First-principles data

| Crystal | Symmetry | System | Theory | Remark | Result |
|---|---|---|---|---|---|
| diamond (carbon) | - | H$_{i}$ defect, charge state q = 0, spin S = 1/2, defect density 1×10²⁰ cm⁻³ | r2SCAN + T-matrix and Boltzmann transport | this method missed its lab check; leaves out scattering by the defect's spin or reorientation | average rate of phonon scattering by defects at 4 THz from bond-stiffness changes alone 0.060 ns⁻¹; average rate of phonon scattering by defects at 6 THz from bond-stiffness changes alone 0.33 ns⁻¹; average rate of phonon scattering by defects at 8 THz from bond-stiffness changes alone 1.2 ns⁻¹; average rate of phonon scattering by defects at 12 THz from bond-stiffness changes alone 9.9 ns⁻¹; average rate of phonon scattering by defects at 16 THz from bond-stiffness changes alone 71 ns⁻¹; average rate of phonon scattering by defects at 24 THz from bond-stiffness changes alone 52 ns⁻¹ |
| 4H-silicon carbide | P6$_3$mc | Ga$_{C}$ defect, 4H polytype, C(h) site, q = -1, no phonon-carrier scattering, defect concentration 1×10²⁰ cm⁻³ | PBEsol (partly with r2SCAN force constants) + T-matrix and Boltzmann transport | the same calculation in r2SCAN missed its lab check on dopants that give free carriers; the defect's scattering is probably a little low | average rate of phonon scattering by defects at 2 THz from bond-stiffness changes alone 0.20 ns⁻¹; average rate of phonon scattering by defects at 3 THz from bond-stiffness changes alone 1.0 ns⁻¹; average rate of phonon scattering by defects at 4 THz from bond-stiffness changes alone 3.7 ns⁻¹; average rate of phonon scattering by defects at 6 THz from bond-stiffness changes alone 38 ns⁻¹; average rate of phonon scattering by defects at 8 THz from bond-stiffness changes alone 170 ns⁻¹; average rate of phonon scattering by defects at 12 THz from bond-stiffness changes alone 100 ns⁻¹ |
| β-Ga2O3 | C2/m | Fe on Ga's site, octahedral Ga site, neutral, 5 unpaired electrons, 1e20 defects/cm³ | HSE06 (partly with r2SCAN force constants) + T-matrix and Boltzmann transport | the same calculation in r2SCAN missed its lab check; leaves out scattering by the defect's spin or reorientation; the change in the bonds probably reaches beyond the atoms calculated | average rate of phonon scattering by defects at 1.5 THz from bond-stiffness changes alone 0.054 ns⁻¹; average rate of phonon scattering by defects at 2 THz from bond-stiffness changes alone 0.19 ns⁻¹; average rate of phonon scattering by defects at 3 THz from bond-stiffness changes alone 0.70 ns⁻¹; average rate of phonon scattering by defects at 4 THz from bond-stiffness changes alone 4.8 ns⁻¹; average rate of phonon scattering by defects at 6 THz from bond-stiffness changes alone 3.4 ns⁻¹ |
| aluminum nitride | - | Ta$_{i}$ defect, +5 charge state, 1 × 10²⁰ defects per cm³, excluding phonon scattering by free carriers | PBEsol (partly with r2SCAN force constants) + T-matrix and Boltzmann transport | the same calculation in r2SCAN missed its lab check on dopants that give free carriers; the defect's scattering is probably a little low | average rate of phonon scattering by defects at 2 THz from bond-stiffness changes alone 1.3 ns⁻¹; average rate of phonon scattering by defects at 3 THz from bond-stiffness changes alone 12 ns⁻¹; average rate of phonon scattering by defects at 4 THz from bond-stiffness changes alone 220 ns⁻¹; average rate of phonon scattering by defects at 6 THz from bond-stiffness changes alone 190 ns⁻¹; average rate of phonon scattering by defects at 8 THz from bond-stiffness changes alone 300 ns⁻¹; average rate of phonon scattering by defects at 12 THz from bond-stiffness changes alone 390 ns⁻¹ |
| sapphire (alumina) | - | Pt$_{Al}$ defect, +1 charge state, 1 × 10²⁰ defects per cm³, excluding phonon scattering by free carriers | r2SCAN + T-matrix and Boltzmann transport | this method missed its lab check on dopants that give free carriers; the defect's scattering is probably a little low | average rate of phonon scattering by defects at 2 THz from bond-stiffness changes alone 0.29 ns⁻¹; average rate of phonon scattering by defects at 3 THz from bond-stiffness changes alone 1.6 ns⁻¹; average rate of phonon scattering by defects at 4 THz from bond-stiffness changes alone 5.0 ns⁻¹; average rate of phonon scattering by defects at 6 THz from bond-stiffness changes alone 23 ns⁻¹; average rate of phonon scattering by defects at 8 THz from bond-stiffness changes alone 41 ns⁻¹; average rate of phonon scattering by defects at 12 THz from bond-stiffness changes alone 100 ns⁻¹ |